{"formula": "Cs2PbTa6Cl18", "sg": "R-3", "xc": "r²SCAN shifted to the HSE06 gap", "long-wavelength limit of the optical refractive index n_∞": 2.33, "ε_∞": 5.42, "index of refraction at 589 nm": 3.97, "optical birefringence (λ → ∞)": 0.001, "Δn at 589 nm": 0.149, "direct-transition absorption onset at α = 1 × 10⁴ cm⁻¹ [eV]": 2.01}
{"formula": "AlLa3Pt8", "sg": "R3m", "xc": "r2SCAN", "wavelength of the reflectance dip [nm]": 630, "reflectivity at the dip wavelength [%]": 51}
{"formula": "hexagonal cesium trichlorocuprate(II)", "sg": "P6_122", "xc": "r²SCAN+rVV10", "hole effective mass in the ab plane [m₀]": 11, "m_h* along c [m₀]": 16}
{"formula": "ordered SrRh2Sn0.5Ge1.5", "sg": "P-4m2", "xc": "r2SCAN", "interband imaginary permittivity ε″ at 0.5 eV": 84, "interband imaginary permittivity ε″ at 0.75 eV": 49, "interband imaginary permittivity ε″ at 1 eV": 34, "interband imaginary permittivity ε″ at 1.25 eV": 35, "interband imaginary permittivity ε″ at 1.5 eV": 22, "interband imaginary permittivity ε″ at 2 eV": 11}
{"formula": "Rh7Bi", "sg": "Fm-3m", "xc": "r2SCAN", "colour parameter L*": 89, "CIELAB a*": -4, "color parameter b*": 8, "C*_ab": 9}
{"formula": "Ni3Pt2Ta2", "sg": "C2/m", "xc": "r2SCAN", "colour parameter L*": 77, "CIELAB a*": -1, "color parameter b*": -3, "C*_ab": 3}
{"formula": "CaCl6Zr", "sg": "C2/m", "xc": "r²SCAN+rVV10 shifted to the HSE06 gap", "long-wavelength limit of the optical refractive index n_∞": 1.83, "ε_∞": 3.35, "index of refraction at 589 nm": 1.88, "optical birefringence (λ → ∞)": 0.036, "Δn at 589 nm": 0.041, "Abbe's number": 26}
{"formula": "AcHPdSb", "sg": "P3m1", "xc": "r2SCAN", "V/N [Å3/atom]": 21.1}
{"formula": "C16H13Cl2FN2OS", "sg": "P-1", "xc": "HSE06", "calculated min. direct gap [eV]": 3.32, "calculated band gap in the presence of spin-orbit coupling [eV]": 3.29}
{"formula": "Pd2Ag5", "sg": "C2/m", "xc": "r2SCAN", "V/N [Å3/atom]": 16.5}
{"formula": "Rb3Fe(PO4)2", "sg": "C2/m", "xc": "r²SCAN+U shifted to the HSE06 gap", "589 nm refractive index for polarization 3° off the c-axis": 1.74, "RI at 589 nm (almost normal to the bc plane)": 1.77, "RI (λ = 589 nm, close to the ac-plane normal)": 1.77}
{"formula": "Ir3RuSi4Zr2", "sg": "P-4m2", "xc": "r2SCAN", "nearest-neighbour Ir–Si distance [Å]": 2.30, "nearest-neighbour Ru–Si distance [Å]": 2.37, "nearest-neighbour Zr–Ir distance [Å]": 3.09}
{"formula": "CeF8Pb2", "sg": "C2/m", "xc": "r²SCAN+rVV10", "EFG tensor eigenvalue V_zz for Pb [×10²¹ V/m²]": 14.6, "asymmetry parameter η of the Pb EFG tensor": 0.75, "EFG tensor eigenvalue V_zz for Ce [×10²¹ V/m²]": 10.0, "asymmetry parameter η of the Ce EFG tensor": 0.64}
{"formula": "FrClF4", "sg": "Immm", "xc": "r²SCAN shifted to the HSE06 gap", "a-axis refractive index at 589 nm": 1.44, "refractive index along the b axis at 589 nm": 1.80, "n_c(589 nm)": 1.81}
{"formula": "TaPd5Pt2", "sg": "Pbam", "xc": "r2SCAN", "real part of the dielectric function at 633 nm": -8.0, "dielectric loss factor ε″ at 633 nm wavelength": 33}
{"formula": "WNi6Ir", "sg": "Fmmm", "xc": "r2SCAN", "occupation n_5d per W atom": 5.0, "normalized first moment of the occupied W 5d projected density of states about E_F [eV]": -3.82, "occupation n_3d per Ni atom": 8.8, "normalized first moment of the occupied Ni 3d projected density of states about E_F [eV]": -2.04, "occupation n_5d per Ir atom": 8.0, "normalized first moment of the occupied Ir 5d projected density of states about E_F [eV]": -3.92}
{"formula": "Mn3Pt12Sb", "sg": "P4/mmm", "xc": "r2SCAN", "nearest-neighbour Mn–Pt distance [Å]": 2.75, "shortest Pt–Pt bond length [Å]": 2.76, "nearest-neighbour Pt–Sb distance [Å]": 2.79}
{"formula": "C15H11N3O6", "sg": "P-1", "xc": "r²SCAN with spin–orbit coupling", "valence-band spin splitting [meV]": 0.00, "α (VB spin splitting) [eV Å]": 0.00, "energy separation of the spin-split conduction bands [meV]": 0.00, "conduction-band spin-splitting coefficient α [eV Å]": 0.00}
{"formula": "Ce5Ge3C", "sg": "Pm", "xc": "r2SCAN", "intraband plasma frequency [eV]": 0.56, "square root of the mean-square Fermi velocity [×10⁵ m/s]": 0.57, "bulk resistivity × electron mean free path [×10⁻¹⁶ Ω m²]": 110, "smallest principal plasma frequency [eV]": 0.48, "largest intraband plasma frequency [eV]": 0.64, "ρλ along the most favorable axis [×10⁻¹⁶ Ω m²]": 86.3}
{"formula": "CsMoO6Pa", "sg": "Imma", "xc": "r2SCAN", "EFG tensor eigenvalue V_zz for Mo [×10²¹ V/m²]": 4.50, "asymmetry parameter η of the Mo EFG tensor": 0.11, "absolute value of eQV_zz/h at the molybdenum nucleus [MHz]": 2.39, "highest-frequency Mo NQR line [MHz]": 0.716}
{"formula": "Au3Bi2Pd2", "sg": "P-1", "xc": "r2SCAN", "elastic shear modulus [GPa]": 17.7, "E [GPa]": 49.9, "ν": 0.41, "ρ_calc [g cm⁻³]": 14.2, "bulk modulus B [GPa]": 88.7, "universal anisotropy index A^U": 2.4}
{"formula": "CuPtTiZn", "sg": "F-43m", "xc": "r2SCAN", "interband imaginary permittivity ε″ at 3 eV": 9.6, "interband imaginary permittivity ε″ at 5 eV": 8.9}
{"formula": "B4CrMo3", "sg": "Imm2", "xc": "r2SCAN", "bulk modulus [GPa]": 293}
{"formula": "Ba2MgSb2", "sg": "Cmc2_1", "xc": "r²SCAN+rVV10", "E_above_hull [meV atom⁻¹]": 5, "cohesive energy (E_coh) [eV/atom]": 3.53, "ρ_calc [g cm⁻³]": 4.73, "E_form (SOC) [eV/atom]": -1.161}